At the r²SCAN+rVV10 level, the (021) surface plane of Cs2 S2 Te1 in Cmc21, #36 shows a surface energy of 0.3 J/m².
At the r2SCAN level, the (10-1) surface plane of monoclinic SrBiO3 shows a surface energy of 0.7 J/m².
At the r2SCAN level, the (101) surface of Fe2CoB2 in Cmmm shows a surface energy of 2.3 J/m².
At the r2SCAN level, the (320) surface plane of Be1 Ge1 N2 in Pna21, #33 (remark: may be polar) shows a surface energy of 2.4 J/m².
At the r2SCAN level, the (011) surface of NaAlO2 in Pna21 shows a surface energy of 1.5 J/m².
At the r2SCAN level, the (31-1) surface plane of Ag1 In1 Mn1 Te3 in Cm, #8 shows a surface energy of 0.3 J/m².
According to PBEsol, the (21-31) surface plane of Ga1 La1 Mg1 in P-62m, #189 has a surface energy of 1.1 J/m².
According to r2SCAN, the (010) surface plane of Cu1 O3 Ta1 in C2/m, #12 has a surface energy of 0.9 J/m².
According to r2SCAN, the (20-1) surface plane of In1 O9 P3 in Cc, #9 (remark: may be polar) has a surface energy of 1.2 J/m².
According to r²SCAN+rVV10, the (010) surface of Rb3AuSn4 in Pmmn has a surface energy of 0.3 J/m².
At the r2SCAN level, the (101) surface plane of Si1 Ti2 in I4/mcm, #140 shows a surface energy of 2.3 J/m².
According to r²SCAN+rVV10, the (0001) surface plane of Bi2 In1 Se4 in R-3m, #166 has a surface energy of 0.2 J/m².
At the r2SCAN level, the (30-1) surface of Cd2Ge2As3P in C2 shows a surface energy of 0.6 J/m².
According to r2SCAN, the (011) surface of LaCuSe2 in P21/c has a surface energy of 0.5 J/m².
According to r2SCAN, the (10-11) surface plane of N1 Zr2 in P-31m, #162 has a surface energy of 2.0 J/m².
At the r²SCAN+rVV10 level, the (001) surface plane of As1 Ba1 In1 in Pnma, #62 shows a surface energy of 0.7 J/m².
According to r2SCAN, the (10-12) surface plane of C3 Si1 V4 in P63/mmc, #194 has a surface energy of 1.9 J/m².
At the r²SCAN+rVV10 level, the (101) surface plane of F5 Te1 Tl1 in Pnma, #62 shows a surface energy of 0.2 J/m².
According to r²SCAN+rVV10, the (110) surface of K3AuSn4 in Pmmn has a surface energy of 0.3 J/m².
At the r²SCAN+rVV10 level, the (10-14) surface plane of ilmenite CdTiO3 in R-3, #148 shows a surface energy of 1.1 J/m².
According to r2SCAN, the (11-20) surface plane of Ga2 O6 Sr3 in R-3, #148 has a surface energy of 1.0 J/m².
At the r2SCAN level, the (20-1) surface plane of Al2 Si3 Sr2 in C2/m, #12 shows a surface energy of 0.9 J/m².
According to r2SCAN, the (001) surface plane of Hf2 In1 Nb1 in Cmcm, #63 has a surface energy of 1.9 J/m².
According to r²SCAN+rVV10, the (11-1) surface of C2F4 in P21/c has a surface energy of 0.1 J/m².
According to r2SCAN, the (001) surface plane of Te4 Tl1 Y1 in P4/nbm, #125 has a surface energy of 0.2 J/m².
According to r2SCAN, the (010) surface plane of Ba1 Cd2 Pd1 in Cmcm, #63 has a surface energy of 0.6 J/m².
At the r2SCAN level, the (230) surface plane of Cd4 O1 S3 in Pmn21, #31 shows a surface energy of 0.5 J/m².
According to r2SCAN, the (010) surface plane of As2 Sc5 in C2/c, #15 has a surface energy of 1.2 J/m².
At the r2SCAN level, the (10-14) surface plane of Au6 Ge3 Sr2 in R-3c, #167 shows a surface energy of 0.6 J/m².
At the r2SCAN level, the (10-10) surface plane of Co2 Cu1 Ge2 in P-6m2, #187 (remark: perhaps lowered by a distortion) shows a surface energy of 1.1 J/m².
At the r²SCAN+rVV10 level, the (0001) surface plane of WC-type HfS shows a surface energy of 2.0 J/m².
At the r2SCAN level, the (211) surface plane of Mg1 Ni6 Pr12 in Im-3, #204 (no spin) shows a surface energy of 1.0 J/m².